Crystal; Case; Functional; Result
the transition state of the gas-phase protolysis MoH2(EtCp)2 + N2H4 → MoH(NH2NH)(EtCp)2 + H2; singlet path; ωB97X-D3(BJ); "interatomic distance R(Mo-H) of the cleaving bond 2.44 Å; MBO of the breaking Mo–H bond 0.70; interatomic distance R(H-N) of the cleaving bond 1.05 Å; MBO of the breaking H–N bond 0.83; length of the developing molybdenum–nitrogen bond 2.21 Å; Mayer bond order of the incipient Mo···N bond 0.51"
the gas-phase ligand exchange MoH(O)2Br + SiH4 → MoH2(O)2 + SiH3Br; -; ωB97X-D3(BJ); "length of the newly formed Mo–H bond in the first product 1.72 Å; Mayer bond order (MBO) of the newly formed Mo–H bond in the first product 0.94; q_Mo (Hirshfeld, product 1) 0.86 e; newly formed Si–Br bond distance in product 2 2.21 Å; Mayer bond order of the new Si-Br bond in the second product 1.13; net charge on Si in the second product from Hirshfeld population analysis 0.31 e"